DFT-r2SCAN run on InGaZnO4 in the amorphous phase, O atom (bonded to 1 In and 2 Ga; 3.79 Å from the defect) at an O vacancy holding one H (charge -1; as H on metal; the missing O was bonded to 2 Ga and 1 Zn; nearest metals Ga at 1.5 Å, Ga at 1.5 Å, Zn at 2.0 Å, Zn at 3.8 Å and In at 3.8 Å) (remark: such values missed their lab check; a learned potential made the glass; metals trap two of the electrons, and in HSE06 such forms are almost never as stable as charge +1) finished: C_Q (e²qQ/h) of ¹⁷O = 5.04 MHz, EFG tensor asymmetry = 0.50
HSE06 on r2SCAN geometries run on a-In–Ga–Zn–O with cation ratio In:Ga:Zn = 2:3:1, O atom (bonded to 2 In and 1 Ga at 1.83 to 2.14 Å), undefected host, quenched structure no. 5 (remark: such values missed their lab check; a learned potential made the glass) finished: C_Q (e²qQ/h) of ¹⁷O = 4.36 MHz
LAK on r2SCAN geometries run on a-In–Ga–Zn–O with cation ratio In:Ga:Zn = 1:3:6, O atom (bonded to 2 Ga and 1 Zn; 3.37 Å from the defect) at an O vacancy (charge 0; the missing O was bonded to 2 Ga and 1 Zn; nearest metals Ga at 1.0 Å, Ga at 2.0 Å, Zn at 2.4 Å, Zn at 3.1 Å and Zn at 3.6 Å) (remark: such values missed their lab check; a learned potential made the glass) finished: C_Q (e²qQ/h) of ¹⁷O = 3.59 MHz
HSE06 on r2SCAN geometries run on amorphous In-Ga oxide (In:Ga = 1:5), O atom (bonded to 3 Ga; 3.88 Å from the defect) at interstitial H (charge +1; as a hydroxyl; nearest metals Ga at 2.3 Å, Ga at 2.6 Å, Ga at 2.8 Å, Ga at 2.8 Å and Ga at 2.8 Å) (remark: such values missed their lab check; a learned potential made the glass) finished: C_Q (e²qQ/h) of ¹⁷O = 6.16 MHz
DFT-r2SCAN run on amorphous Ga-Zn-O with Ga:Zn = 2:1, O atom (bonded to 3 Ga at 1.86 to 1.90 Å) (the higher in coupling of 2 such), undefected host, quenched structure no. 6 (remark: such values missed their lab check; a learned potential made the glass) finished: C_Q (e²qQ/h) of ¹⁷O = 6.27 MHz, EFG tensor asymmetry = 0.32
DFT-r2SCAN run on a-In–Ga–Zn–O with cation ratio In:Ga:Zn = 3:2:1, O atom (bonded to 1 In and 2 Ga at 1.83 to 2.17 Å), undefected host, quenched structure no. 8 (remark: such values missed their lab check; a learned potential made the glass) finished: C_Q (e²qQ/h) of ¹⁷O = 4.89 MHz, EFG tensor asymmetry = 0.84
LAK on r2SCAN geometries run on amorphous In-Zn-O with In:Zn = 2:1, O atom (bonded to 2 In and 1 Zn; 3.12 Å from the defect) at two interstitial H from a split H2 (charge 0; as one H on metal and a hydroxyl; the metals nearest to either H are Zn at 1.7 Å, In at 2.1 Å, In at 2.6 Å, In at 2.8 Å and In at 2.9 Å) (remark: such values missed their lab check; a learned potential made the glass) finished: C_Q (e²qQ/h) of ¹⁷O = 5.05 MHz
HSE06 on r2SCAN geometries run on amorphous In-Ga-O with In:Ga = 3:1, O atom (bonded to 2 In and 1 Ga; 3.69 Å from the defect) at an O vacancy holding one H (charge -1; as H on metal; the missing O was bonded to 2 In and 2 Ga; nearest metals Ga at 1.8 Å, In at 2.3 Å, In at 2.6 Å, Ga at 3.4 Å and Ga at 3.5 Å) (remark: such values missed their lab check; a learned potential made the glass; the structure isn't a minimum in HSE06; it may ionize in a larger cell; metals trap two of the electrons, and in HSE06 such forms are almost never as stable as charge +1; includes a lasting rearrangement of the glass) finished: C_Q (e²qQ/h) of ¹⁷O = 5.70 MHz